Compound; Case; Functional; Remark; Result
amorphous multicomponent oxide with In, Ga and Zn cations in a mole ratio of 3:1:2; O atom (neighbours Zn at 1.91 Å (which has 4 O), Zn at 1.92 Å (4 O), In at 2.07 Å (5 O)), pristine structure from quench run 5, 1 eV line broadening, absolute energy scale set by the measured peak of ZnO; LAK with a full core hole on r2SCAN geometries; "not checked against measurements; a learned potential made the glass"; "cross section at the 1st of 2 maxima in the O K-edge NEXAFS spectrum 1.05 Mb; O K-edge XAS intensity at the top of peak 2 of 2 (as a cross section) 0.55 Mb"
amorphous In-Ga-Zn oxide (In:Ga:Zn = 3:2:1); "O atom (neighbours Ga at 1.85 Å (which has 4 O), In at 2.19 Å (6 O), In at 2.22 Å (4 O); 3.24 Å from the defect) at an O vacancy (charge 0; the missing O was bonded to 3 In and 1 Zn; nearest metals In at 1.9 Å, Zn at 1.9 Å, In at 2.1 Å, In at 3.2 Å and Zn at 3.5 Å), 1 eV broadening, energy scale calibrated to ZnO's measured peak"; r2SCAN with a full core hole; "not checked against measurements; a learned potential made the glass; it may ionize in a larger cell"; "cross section at the 1st of 3 maxima in the O K-edge NEXAFS spectrum 0.95 Mb; O K-edge XAS intensity at the top of peak 2 of 3 (as a cross section) 0.87 Mb; O K-edge XAS peak height (absolute cross section, 3rd of 3 peaks) 0.42 Mb"
non-crystalline Ga-Zn oxide of metal composition Ga:Zn = 1:5; "O atom (neighbours Ga at 1.91 Å (which has 3 O), Zn at 2.00 Å (4 O), Zn at 2.00 Å (4 O), Zn at 2.17 Å (4 O); 2.48 Å from the defect) at an O vacancy (charge 0; the missing O was bonded to 1 Ga and 3 Zn; nearest metals Ga at 1.4 Å, Zn at 1.7 Å, Zn at 2.0 Å, Zn at 2.3 Å and Zn at 3.4 Å), 1 eV broadening, energies calibrated against the measured ZnO peak"; LAK with a full core hole on r2SCAN geometries; "not checked against measurements; a learned potential made the glass"; "cross section at the 1st of 2 maxima in the O K-edge NEXAFS spectrum 1.12 Mb; O K-edge XAS intensity at the top of peak 2 of 2 (as a cross section) 0.59 Mb"
amorphous Ga-Zn oxide (Ga:Zn = 5:1); O atom (neighbours Ga at 1.89 Å (which has 4 O), Ga at 1.90 Å (4 O), Ga at 1.96 Å (4 O)), defect-free, quenched sample 4, 1 eV broadening, energy scale calibrated to ZnO's measured peak; r2SCAN with half a core hole; "not checked against measurements; a learned potential made the glass"; "cross section at the 1st of 3 maxima in the O K-edge NEXAFS spectrum 1.28 Mb; O K-edge XAS intensity at the top of peak 2 of 3 (as a cross section) 1.01 Mb; O K-edge XAS peak height (absolute cross section, 3rd of 3 peaks) 0.84 Mb"
amorphous multicomponent oxide with In, Ga and Zn cations in a mole ratio of 2:1:3; O atom (neighbours Ga at 1.89 Å (which has 5 O), In at 2.07 Å (5 O), In at 2.13 Å (6 O)), pristine structure from quench run 4, 1 eV line broadening, absolute energy scale set by the measured peak of ZnO; r2SCAN with a full core hole; "not checked against measurements; a learned potential made the glass"; "cross section at the 1st of 2 maxima in the O K-edge NEXAFS spectrum 1.10 Mb; O K-edge XAS intensity at the top of peak 2 of 2 (as a cross section) 0.84 Mb"
amorphous multicomponent oxide with In, Ga and Zn cations in a mole ratio of 1:3:2; "O atom (neighbours Ga at 1.91 Å (which has 4 O), Zn at 1.96 Å (4 O), Zn at 2.11 Å (4 O), In at 2.20 Å (5 O); 2.18 Å from the defect) at an O vacancy (charge +2; the missing O was bonded to 3 Ga and 1 Zn; nearest metals Ga at 2.1 Å, Ga at 2.3 Å, Ga at 2.3 Å, Zn at 2.4 Å and Ga at 3.0 Å), 1 eV broadening, energies calibrated against the measured ZnO peak"; LAK with a full core hole on r2SCAN geometries; "not checked against measurements; a learned potential made the glass"; "cross section at the 1st of 3 maxima in the O K-edge NEXAFS spectrum 1.03 Mb; O K-edge XAS intensity at the top of peak 2 of 3 (as a cross section) 0.72 Mb; O K-edge XAS peak height (absolute cross section, 3rd of 3 peaks) 0.55 Mb"
amorphous In-Ga oxide (In:Ga = 3:1); "O atom (neighbours Ga at 1.93 Å (which has 4 O), In at 2.20 Å (5 O), In at 2.37 Å (5 O), In at 2.42 Å (6 O); 3.18 Å from the defect) at an O vacancy (charge 0; the missing O was bonded to 2 In and 2 Ga; nearest metals Ga at 1.7 Å, In at 2.3 Å, Ga at 2.4 Å, In at 2.5 Å and Ga at 3.5 Å), 1 eV broadening, energy scale calibrated to ZnO's measured peak"; r2SCAN with half a core hole; "not checked against measurements; a learned potential made the glass; the structure isn't a minimum in HSE06; it may ionize in a larger cell"; "cross section at the 1st of 2 maxima in the O K-edge NEXAFS spectrum 1.60 Mb; O K-edge XAS intensity at the top of peak 2 of 2 (as a cross section) 0.93 Mb"
amorphous multicomponent oxide with In, Ga and Zn cations in a mole ratio of 1:2:1; O atom (neighbours Ga at 1.84 Å (which has 4 O), Zn at 2.00 Å (4 O), In at 2.07 Å (6 O)), pristine structure from quench run 6, 1 eV line broadening, absolute energy scale set by the measured peak of ZnO; LAK with a full core hole on r2SCAN geometries; "not checked against measurements; a learned potential made the glass"; "cross section at the 1st of 3 maxima in the O K-edge NEXAFS spectrum 0.97 Mb; O K-edge XAS intensity at the top of peak 2 of 3 (as a cross section) 0.58 Mb; O K-edge XAS peak height (absolute cross section, 3rd of 3 peaks) 0.39 Mb"
amorphous Ga-Zn oxide (Ga:Zn = 1:1); O atom (neighbours Ga at 1.86 Å (which has 4 O), Ga at 1.90 Å (4 O), Ga at 1.90 Å (4 O)), defect-free, quenched sample 3, 1 eV broadening, energy scale calibrated to ZnO's measured peak; r2SCAN with a full core hole; "not checked against measurements; a learned potential made the glass"; "cross section at the 1st of 2 maxima in the O K-edge NEXAFS spectrum 1.19 Mb; O K-edge XAS intensity at the top of peak 2 of 2 (as a cross section) 1.28 Mb"
amorphous In-Zn oxide (In:Zn = 5:1); mean spectrum of 8 random O atoms, defect-free, quenched sample 4, 1 eV broadening, energy scale calibrated to ZnO's measured peak; LAK with a full core hole on r2SCAN geometries; "not checked against measurements; a learned potential made the glass"; "cross section at the 1st of 2 maxima in the O K-edge NEXAFS spectrum 0.98 Mb; O K-edge XAS intensity at the top of peak 2 of 2 (as a cross section) 0.66 Mb"
InGaZnO4 in a low-density amorphous state at 5.24 g/cm³; O atom (neighbours Ga at 1.83 Å (which has 4 O), Zn at 1.93 Å (4 O), Zn at 1.95 Å (4 O)), pristine structure from quench run 8, 1 eV line broadening, absolute energy scale set by the measured peak of ZnO; r2SCAN with half a core hole; "not checked against measurements; a learned potential made the glass"; "cross section at the 1st of 2 maxima in the O K-edge NEXAFS spectrum 1.21 Mb; O K-edge XAS intensity at the top of peak 2 of 2 (as a cross section) 0.57 Mb"
amorphous multicomponent oxide with In, Ga and Zn cations in a mole ratio of 4:2:3; "O atom (of a hydroxyl; neighbours In at 2.15 Å (which has 5 O), In at 2.34 Å (6 O), In at 2.52 Å (5 O); H at 0.978 Å; 0.98 Å from the defect) at interstitial H (charge +1; as a hydroxyl; nearest metals In at 2.6 Å, In at 2.7 Å, In at 2.8 Å, In at 2.9 Å and Ga at 3.1 Å), 1 eV broadening, energies calibrated against the measured ZnO peak"; r2SCAN with a full core hole; "not checked against measurements; a learned potential made the glass"; "cross section at the 1st of 2 maxima in the O K-edge NEXAFS spectrum 1.15 Mb; O K-edge XAS intensity at the top of peak 2 of 2 (as a cross section) 0.42 Mb"
amorphous multicomponent oxide with In, Ga and Zn cations in a mole ratio of 3:1:1; O atom (neighbours In at 2.14 Å (which has 5 O), In at 2.32 Å (6 O), In at 2.34 Å (6 O), In at 2.41 Å (6 O)), pristine structure from quench run 6, 1 eV line broadening, absolute energy scale set by the measured peak of ZnO; r2SCAN with half a core hole; "not checked against measurements; a learned potential made the glass"; "cross section at the 1st of 2 maxima in the O K-edge NEXAFS spectrum 1.00 Mb; O K-edge XAS intensity at the top of peak 2 of 2 (as a cross section) 1.04 Mb"
non-crystalline In-Zn oxide of metal composition In:Zn = 1:1; O atom (neighbours In at 2.01 Å (which has 4 O), In at 2.07 Å (6 O), In at 2.10 Å (6 O)), pristine structure from quench run 7, 1 eV line broadening, absolute energy scale set by the measured peak of ZnO; r2SCAN with half a core hole; "not checked against measurements; a learned potential made the glass"; "cross section at the 1st of 4 maxima in the O K-edge NEXAFS spectrum 0.94 Mb; O K-edge XAS intensity at the top of peak 2 of 4 (as a cross section) 0.80 Mb; O K-edge XAS peak height (absolute cross section, 3rd of 4 peaks) 0.90 Mb; O K-edge absorption cross section at the 4th of 4 peaks 0.45 Mb"
non-crystalline In-Ga oxide of metal composition In:Ga = 1:2; O atom (neighbours Ga at 1.98 Å (which has 5 O), In at 2.13 Å (5 O), Ga at 2.14 Å (6 O), In at 2.22 Å (6 O)), pristine structure from quench run 2, 1 eV line broadening, absolute energy scale set by the measured peak of ZnO; r2SCAN with a full core hole; "not checked against measurements; a learned potential made the glass"; "cross section at the 1st of 2 maxima in the O K-edge NEXAFS spectrum 0.90 Mb; O K-edge XAS intensity at the top of peak 2 of 2 (as a cross section) 0.99 Mb"
amorphous Ga-Zn oxide (Ga:Zn = 1:2); O atom (neighbours Ga at 1.87 Å (which has 4 O), Zn at 2.01 Å (4 O), Zn at 2.06 Å (4 O), Zn at 2.12 Å (5 O)), defect-free, quenched sample 4, 1 eV broadening, energy scale calibrated to ZnO's measured peak; r2SCAN with half a core hole; "not checked against measurements; a learned potential made the glass"; "cross section at the 1st of 3 maxima in the O K-edge NEXAFS spectrum 1.41 Mb; O K-edge XAS intensity at the top of peak 2 of 3 (as a cross section) 0.71 Mb; O K-edge XAS peak height (absolute cross section, 3rd of 3 peaks) 0.72 Mb"
amorphous multicomponent oxide with In, Ga and Zn cations in a mole ratio of 5:1:3; "O atom (of a hydroxyl; neighbours Zn at 2.10 Å (which has 5 O), In at 2.16 Å (6 O), In at 2.23 Å (5 O); H at 0.977 Å; 0.98 Å from the defect) at interstitial H (charge +1; as a hydroxyl; nearest metals Zn at 2.4 Å, Zn at 2.5 Å, Zn at 2.5 Å, In at 2.6 Å and In at 2.7 Å), 1 eV broadening, energies calibrated against the measured ZnO peak"; LAK with a full core hole on r2SCAN geometries; "not checked against measurements; a learned potential made the glass; the structure isn't a minimum in HSE06; includes a lasting rearrangement of the glass"; "cross section at the 1st of 3 maxima in the O K-edge NEXAFS spectrum 1.42 Mb; O K-edge XAS intensity at the top of peak 2 of 3 (as a cross section) 0.85 Mb; O K-edge XAS peak height (absolute cross section, 3rd of 3 peaks) 0.71 Mb"
amorphous In-Ga oxide (In:Ga = 1:1); O atom (neighbours In at 2.02 Å (which has 5 O), In at 2.08 Å (6 O), In at 2.09 Å (5 O)), defect-free, quenched sample 6, 1 eV broadening, energy scale calibrated to ZnO's measured peak; r2SCAN with a full core hole; "not checked against measurements; a learned potential made the glass"; "cross section at the 1st of 4 maxima in the O K-edge NEXAFS spectrum 1.19 Mb; O K-edge XAS intensity at the top of peak 2 of 4 (as a cross section) 0.64 Mb; O K-edge XAS peak height (absolute cross section, 3rd of 4 peaks) 0.81 Mb; O K-edge absorption cross section at the 4th of 4 peaks 0.43 Mb"
non-crystalline In-Zn oxide of metal composition In:Zn = 1:5; "O atom (neighbours Zn at 1.94 Å (which has 4 O), Zn at 1.95 Å (4 O), Zn at 1.97 Å (3 O), Zn at 2.01 Å (3 O); 2.65 Å from the defect) at an O vacancy (charge 0; the missing O was bonded to 4 Zn; nearest metals Zn at 1.5 Å, Zn at 1.8 Å, Zn at 2.0 Å, Zn at 2.4 Å and Zn at 3.2 Å), 1 eV broadening, energies calibrated against the measured ZnO peak"; r2SCAN with half a core hole; "not checked against measurements; a learned potential made the glass"; height of the only peak in the O K-edge absorption cross-section 1.07 Mb
amorphous multicomponent oxide with In, Ga and Zn cations in a mole ratio of 2:2:1; O atom (neighbours Ga at 1.84 Å (which has 4 O), In at 2.11 Å (5 O), In at 2.22 Å (5 O)), pristine structure from quench run 6, 1 eV line broadening, absolute energy scale set by the measured peak of ZnO; LAK with a full core hole on r2SCAN geometries; "not checked against measurements; a learned potential made the glass"; "cross section at the 1st of 3 maxima in the O K-edge NEXAFS spectrum 1.12 Mb; O K-edge XAS intensity at the top of peak 2 of 3 (as a cross section) 0.87 Mb; O K-edge XAS peak height (absolute cross section, 3rd of 3 peaks) 0.39 Mb"
non-crystalline Ga-Zn oxide of metal composition Ga:Zn = 2:1; O atom (neighbours Ga at 1.81 Å (which has 4 O), Ga at 1.83 Å (4 O), Zn at 2.05 Å (5 O)), pristine structure from quench run 2, 1 eV line broadening, absolute energy scale set by the measured peak of ZnO; LAK with a full core hole on r2SCAN geometries; "not checked against measurements; a learned potential made the glass"; "cross section at the 1st of 3 maxima in the O K-edge NEXAFS spectrum 1.02 Mb; O K-edge XAS intensity at the top of peak 2 of 3 (as a cross section) 1.00 Mb; O K-edge XAS peak height (absolute cross section, 3rd of 3 peaks) 0.64 Mb"
amorphous In-Zn oxide (In:Zn = 1:2); "O atom (of a hydroxyl; neighbours Zn at 2.07 Å (which has 5 O), Zn at 2.13 Å (4 O), In at 2.36 Å (6 O); H at 0.968 Å; 0.97 Å from the defect) at interstitial H (charge +1; as a hydroxyl; nearest metals Zn at 2.5 Å, Zn at 2.5 Å, Zn at 2.7 Å, Zn at 2.7 Å and In at 2.8 Å), 1 eV broadening, energy scale calibrated to ZnO's measured peak"; r2SCAN with half a core hole; "not checked against measurements; a learned potential made the glass"; "cross section at the 1st of 4 maxima in the O K-edge NEXAFS spectrum 1.07 Mb; O K-edge XAS intensity at the top of peak 2 of 4 (as a cross section) 1.05 Mb; O K-edge XAS peak height (absolute cross section, 3rd of 4 peaks) 0.54 Mb; O K-edge absorption cross section at the 4th of 4 peaks 0.53 Mb"
non-crystalline In-Zn oxide of metal composition In:Zn = 2:1; O atom (neighbours In at 2.07 Å (which has 5 O), In at 2.14 Å (6 O), In at 2.20 Å (6 O)), pristine structure from quench run 5, 1 eV line broadening, absolute energy scale set by the measured peak of ZnO; r2SCAN with half a core hole; "not checked against measurements; a learned potential made the glass"; "cross section at the 1st of 3 maxima in the O K-edge NEXAFS spectrum 1.19 Mb; O K-edge XAS intensity at the top of peak 2 of 3 (as a cross section) 0.74 Mb; O K-edge XAS peak height (absolute cross section, 3rd of 3 peaks) 0.50 Mb"
amorphous multicomponent oxide with In, Ga and Zn cations in a mole ratio of 2:1:1; O atom (neighbours Ga at 1.86 Å (which has 4 O), Zn at 2.04 Å (5 O), In at 2.18 Å (6 O), In at 2.46 Å (6 O)), pristine structure from quench run 7, 1 eV line broadening, absolute energy scale set by the measured peak of ZnO; LAK with a full core hole on r2SCAN geometries; "not checked against measurements; a learned potential made the glass"; height of the only peak in the O K-edge absorption cross-section 1.05 Mb